Computed values

We ran GGA-PBE on KBiTe2 (R-3m, #166) ((0001) biaxial strain, ε = -0.8%) and found that its wavenumber of the lowest-lying optical phonon at the Brillouin zone centre (negative if imaginary) is 63.13 1/cm.
When NbWO4 (Cmmm, #65) is calculated with PET-MAD-S 1.6 (machine-learned potential), the wavenumber of the lowest-lying optical phonon at the Brillouin zone centre (negative if imaginary) is 108.3 1/cm.
When MnCl2 (P-3m1, #164) is calculated with rev-vdW-DF2 (remark: not the ground state), the wavenumber of the lowest-lying optical phonon at the Brillouin zone centre (negative if imaginary) is 138.8 1/cm.
We ran PET-MAD-S 1.6 (machine-learned potential) on Pb5Ge2Si5 (Pmm2, #25) and found that its wavenumber of the lowest-lying optical phonon at the Brillouin zone centre (negative if imaginary) is 13.71 1/cm.
We ran PET-OMat-S (machine-learned potential) on Sc2ZrNbAg4 (Pmm2) and found that its wavenumber of the lowest-lying optical phonon at the Brillouin zone centre (negative if imaginary) is 45.64 1/cm.
When Mg2ZnO3 (P-3m1) is calculated with r²SCAN, the wavenumber of the lowest-lying optical phonon at the Brillouin zone centre (negative if imaginary) is 142.3 1/cm, the mean electronic dielectric constant ε∞ is 3.457, the polarization-averaged long-wavelength refractive index is 1.859 and the extraordinary minus ordinary refractive index is -0.018.
We ran GGA-PBEsol on low quartz (SiO2) (under 6 GPa) and found that its wavenumber of the lowest-lying optical phonon at the Brillouin zone centre (negative if imaginary) is 144.6 1/cm, its mean electronic dielectric constant ε∞ is 2.673, its polarization-averaged long-wavelength refractive index is 1.635 and its extraordinary minus ordinary refractive index is 0.013. In the lab, SiO2 (quartz (amethyst), P3121) at ambient pressure shows a size of the birefringence of 0.009 (single crystal). In the lab, SiO2 (quartz, P3121) at ambient pressure shows a refractive index of 1.55 (visible range). In the lab, SiO2 (α-quartz, P3121) at ambient pressure shows an electronic permittivity of 2.4.
When CdZnSeTe (R3m) (+2.4% biaxial strain in the (10-10) plane, other dimensions held) is calculated with GGA-PBE, the wavenumber of the lowest-lying optical phonon at the Brillouin zone centre (negative if imaginary) is -106.1 1/cm.
When La2ScAlO6 (P4/mmm, #123) (under 2.5 GPa) is calculated with GGA-PBEsol, the wavenumber of the lowest-lying optical phonon at the Brillouin zone centre (negative if imaginary) is -133.4 1/cm.
We ran SevenNet-0 (machine-learned potential) on KSrFe4As4 (C2/m, #12) and found that its wavenumber of the lowest-lying optical phonon at the Brillouin zone centre (negative if imaginary) is 65.23 1/cm.
We ran r²SCAN on IrRhAl2 (P4/mmm, #123) ((001) biaxial strain, ε = +2%) and found that its wavenumber of the lowest-lying optical phonon at the Brillouin zone centre (negative if imaginary) is 121.4 1/cm.
We ran PET-OMat-S (machine-learned potential) on chalcopyrite CuInTe2 and found that its wavenumber of the lowest-lying optical phonon at the Brillouin zone centre (negative if imaginary) is 46.50 1/cm.